DFT results

* the reaction Cu(hfac)* → Cu(CF3C(O)CC(CF3)O)* + H* on Al/Cu-terminated θ-CuAl2(101), hfac: hexafluoroacetylacetonate: harmonic transition-state theory on r2SCAN+rVV10//rev-vdW-DF2 (remark: the same calculation in rev-vdW-DF2 missed its lab check on barriers; the barrier may be too low, as DFT didn't follow the whole path) log10(kf/s⁻¹) at 200 °C -4.9, log10(kf/s⁻¹) at 300 °C -1.7, log10(kf/s⁻¹) at 400 °C 0.7, log10 of the reverse rate constant in s⁻¹ at 300 °C, per site at unit coverages 0.8
* SiH2Cl2* → SiHCl2* + H* step on Si-terminated t-WSi2(112) at a CO precoverage of 9.6 nm⁻², 1.24 nm² of surface per periodic cell: harmonic transition-state theory on optB88-vdW//rev-vdW-DF2 (remark: the same calculation in rev-vdW-DF2 missed its lab check on clean surfaces' barriers; the surface itself rearranges; the layer rearranges into a lower form than its reference; the layer has a lower arrangement that the search missed; counts from the reactant's rearranged layer; the top may be too high, as its layer is in a higher form than the reactant's; the search may have missed a lower arrangement of the layer; may include a further rebuilding of the surface; the layer is metastable; only an estimate, as no saddle converged) log10(kf/s⁻¹) at 200 °C -10.3, log10(kf/s⁻¹) at 300 °C -6.5, log10(kf/s⁻¹) at 400 °C -3.9